crystal, space group, case, theory, remark, smallest-magnitude principal value of the ¹⁴N hyperfine tensor [MHz], ¹⁴N HFC principal value Aii (second largest in magnitude) [MHz], principal ¹⁴N hyperfine coupling constant of largest magnitude [MHz], core contribution to A_iso(¹⁴N) [MHz]
wurtzite aluminium nitride, No. 186, "titanium–carbon defect pair (Ti_Al–C_N), charge -1, spin 1/2, about Cs symmetry, nucleus: N with 3 Al at 1.85 to 1.86 Å and 1 Ti at 2.10 Å, 2.1 Å from the atom with the most spin", HSE06, -, -0.46, -4.71, -4.77, -0.45
sinoite (disilicon dinitride oxide), -, "phosphorus–phosphorus defect pair (P_Si–P_Si), charge +1, spin 1/2, about C1 symmetry, nucleus: N with 1 P at 1.66 Å and 2 Si at 1.74 to 1.75 Å, 1.66 Å from the atom with the most spin", HSE06, this charge is never the stable one, 25.1, 25.4, 43.2, -5.29
β-trisilicon tetranitride, -, "substitutional cadmium impurity at the silicon site (Cd_Si), charge -1, spin 1/2, about Cs symmetry, nucleus: N with 3 Si at 1.74 to 1.77 Å, 2.87 Å from the atom with the most spin, mean of 2 alike", HSE06, -, 0.68, 0.69, 11.9, -3.58
wurtzite GaN, P63mc, "Be on Ga's site next to a vacancy of N, charge +1, spin 1/2, about C3v symmetry, nucleus: N with 4 Ga at 1.91 to 1.97 Å, 1.91 Å from the atom with the most spin, mean of 3 alike", HSE06, this charge is never the stable one, 5.41, 5.50, 11.4, -1.82
alpha-quartz silicon(IV) oxide, No. 154, "nitrogen–hafnium defect pair (N_O–Hf_Si), charge +2, spin 1/2, about C1 symmetry, nucleus: N with 1 O at 1.32 Å, 1 Si at 1.80 Å and 1 Hf at 2.15 Å, part of the defect and with the most spin", HSE06, -, -1.34, -2.87, 93.0, -31.2
wurtzite zinc monoxide, -, "nitrogen–lithium defect pair (N_O–Li_Zn), charge -1, spin 1/2, about C3v symmetry, nucleus: N with 3 Zn at 1.92 to 1.93 Å and 1 Li at 2.32 Å, part of the defect and with the most spin", HSE06, -, -10.7, -10.7, 103, -38.5
θ-Al2O3, C2/m, "N on O's site next to a vacancy of Al, charge -2, spin 1, on the Al site with 4 O at a mean 1.77 Å and the O site with 3 Al at a mean 1.83 Å, about Cs symmetry, nucleus: N with 2 Al at 1.93 Å, part of the defect and with the most spin", HSE06, -, -15.9, 46.5, 49.3, -41.9
h-BN, P63/mmc, "C on B's site next to a vacancy of N, at the measured lattice, charge -1, spin 1/2, about C1 symmetry, nucleus: N with 2 B at 1.47 to 1.56 Å and 1 C at 1.60 Å, 1.6 Å from the atom with the most spin", HSE06, this charge is never the stable one, 3.52, -5.39, -6.69, -2.02
ZrSiO4, I41/amd, "F on O's site next to N on O's site, charge +1, spin 1/2, about Cs symmetry, nucleus: N with 1 Si at 1.74 Å and 2 Zr at 2.22 to 2.30 Å, part of the defect and with the most spin", HSE06, -, -14.9, -16.7, 101, -39.0